DFT-r2SCAN run on Ti4CuNi [P4/mmm] finished: computed band gap = 0.00 eV
r2SCAN+SOC run on RhCo₄ [I4/m, tetragonal] finished: near-Fermi-level density of states (DOS, window half-width ≈ 0.2 eV) = 0.821 states/eV per atom, largest local magnetic moment (spin contribution) = 1.941 μ_B, largest absolute orbital contribution to an atom's magnetic moment = 0.072 μ_B